Within r2SCAN, the 48 Ga atoms in non-crystalline In–Ga–Zn oxide with [In]:[Ga]:[Zn] = 1:4:1 (pristine structure from quench run 4) (remark: not checked against measurements; a learned potential made the glass) is found to have a standard deviation of the initial-state Ga 1s core-level shift across atoms of 0.31 eV, a minimum initial-state Ga 1s binding energy shift relative to the mean of -0.69 eV and a max. initial-state Ga 1s BE shift (vs. the mean of these Ga atoms) of 0.55 eV.